crystal	symmetry	case	method	result
Ti2NbAl	P4/mmm	-	RPA@r²SCAN	formation energy per atom -0.21 eV/atom
Cu2SnSeTe2	Cmc21	on the lattice of Cu2GeSeTe2	DFT (LDA)	average DOS within approximately ±0.4 eV of the Fermi level 0.299 states/eV per atom